First-principles data

* Sc2Ru5ZnB2 (space group P4/mbm): r2SCAN 3d-projected electron count per Sc site in the occupied bands 1.8, Sc 3d-band center vs. EF (occupied states) -2.21 eV, 4d-projected electron count per Ru site in the occupied bands 7.4, Ru 4d-band center vs. EF (occupied states) -2.33 eV, 3d-projected electron count per Zn site in the occupied bands 9.9, Zn 3d-band center vs. EF (occupied states) -6.97 eV
* CeRuH5 (space group Immm): r2SCAN 5d-projected electron count per Ce site in the occupied bands 1.8, Ce 5d-band center vs. EF (occupied states) -3.97 eV, 4f-projected electron count per Ce site in the occupied bands 1.1, Ce 4f-band center vs. EF (occupied states) -0.44 eV, 4d-projected electron count per Ru site in the occupied bands 7.4, Ru 4d-band center vs. EF (occupied states) -2.31 eV
* CuGa5S8 (space group C2): r2SCAN 3d-projected electron count per Cu site in the occupied bands 9.7, centroid of the occupied Cu 3d PDOS (E_VBM = 0) -1.25 eV, 4s-projected electron count per Ga site in the occupied bands 1.0, centroid of the occupied Ga 4s PDOS (E_VBM = 0) -8.37 eV, 4p-projected electron count per Ga site in the occupied bands 1.7, 3p-projected electron count per S site in the occupied bands 4.6
* NaMgSb (space group P4/nmm): r2SCAN+rVV10 5s-projected electron count per Sb site in the occupied bands 1.8, centroid of the occupied Sb 5s PDOS (E_VBM = 0) -8.67 eV, 5p-projected electron count per Sb site in the occupied bands 4.8, centroid of the occupied Sb 5p PDOS (E_VBM = 0) -1.70 eV
* KLi2UCl6 (space group C2/c): r2SCAN+U 3p-projected electron count per K site in the occupied bands 6.0, centroid of the occupied K 3p PDOS (E_VBM = 0) -14.05 eV, 6d-projected electron count per U site in the occupied bands 1.6, 5f-projected electron count per U site in the occupied bands 3.2, centroid of the occupied U 5f PDOS (E_VBM = 0) -0.08 eV, 3p-projected electron count per Cl site in the occupied bands 5.6
* YNb2Ge2 (space group I4/mmm): r2SCAN 4d-projected electron count per Y site in the occupied bands 2.0, Y 4d-band center vs. EF (occupied states) -2.62 eV, 4d-projected electron count per Nb site in the occupied bands 4.3, Nb 4d-band center vs. EF (occupied states) -2.11 eV, 4s-projected electron count per Ge site in the occupied bands 1.2, Ge 4s-band center vs. EF (occupied states) -9.37 eV
* La6NiAu2N (space group P2_1/c): r2SCAN 5d-projected electron count per La site in the occupied bands 2.1, La 5d-band center vs. EF (occupied states) -1.72 eV, 4f-projected electron count per La site in the occupied bands 0.2, La 4f-band center vs. EF (occupied states) -1.81 eV, 3d-projected electron count per Ni site in the occupied bands 8.9, Ni 3d-band center vs. EF (occupied states) -2.19 eV
* Ti12CoAl3 (space group P4/mmm): r2SCAN 3d-projected electron count per Ti site in the occupied bands 3.0, Ti 3d-band center vs. EF (occupied states) -1.29 eV, 3d-projected electron count per Co site in the occupied bands 7.7, Co 3d-band center vs. EF (occupied states) -2.24 eV, 3p-projected electron count per Al site in the occupied bands 2.7, Al 3p-band center vs. EF (occupied states) -2.45 eV
* LaAu3F12 (space group R-3c): r2SCAN 5d-projected electron count per La site in the occupied bands 0.8, centroid of the occupied La 5d PDOS (E_VBM = 0) -3.86 eV, 4f-projected electron count per La site in the occupied bands 0.2, centroid of the occupied La 4f PDOS (E_VBM = 0) -2.93 eV, 5d-projected electron count per Au site in the occupied bands 8.6, centroid of the occupied Au 5d PDOS (E_VBM = 0) -2.68 eV
* TlSrIO6 (space group P-31c): r2SCAN 2p-projected electron count per O site in the occupied bands 5.0, centroid of the occupied O 2p PDOS (E_VBM = 0) -2.15 eV
* Zr2NbGe6 (space group C222): r2SCAN 4p-projected electron count per Ge site in the occupied bands 2.6, Ge 4p-band center vs. EF (occupied states) -3.20 eV
* SrCo2As2 (space group I4/mmm): r2SCAN 3d-projected electron count per Co site in the occupied bands 7.9, Co 3d-band center vs. EF (occupied states) -2.17 eV, 4s-projected electron count per As site in the occupied bands 1.7, As 4s-band center vs. EF (occupied states) -11.88 eV, 4p-projected electron count per As site in the occupied bands 4.1, As 4p-band center vs. EF (occupied states) -4.06 eV